Calculated properties

At the DFT-LDA level, cubic Rb<sub>2</sub>GeF<sub>6</sub> shows an E<sub>form</sub> of -3.1 eV/atom.
According to SevenNet-0 (machine-learned potential), rhombohedral Mg<sub>2</sub>Ni<sub>3</sub>P [No. 166] has an E<sub>form</sub> of -0.5 eV/atom.
According to DFT-LDA, tetragonal NiAgRu<sub>2</sub> [No. 123] has an E<sub>form</sub> of 0.5 eV/atom.
At the revTPSS level, tetragonal CaNi<sub>2</sub>As<sub>2</sub> [No. 139] (remark: doubtful: it includes the strain energy of another functional's geometry) shows an E<sub>form</sub> of -0.7 eV/atom.